First-principles data

HSE06 on r2SCAN geometries run on a-InGaZnO4 obtained at a quenching rate of 3 K ps⁻¹, Ga atom (bonded to 5 O at 1.84 to 2.29 Å), defect-free, quenched sample 4 (remark: such values missed their lab check; a learned potential made the glass) finished: ⁷¹Ga quadrupole coupling constant (C_Q) = 17.8 MHz